Simulation summary

Task: estimate the PBEsol on r2SCAN+rVV10 geometries result for the 7-cation-layer rutile (P42/mnm) TiO2(001) slab in vacuum (bare) (remark: not checked against measurements; these methods wrongly put other TiO2 phases below rutile).
Answer: energy relative to bulk rutile (P42/mnm) 582.1 meV per cation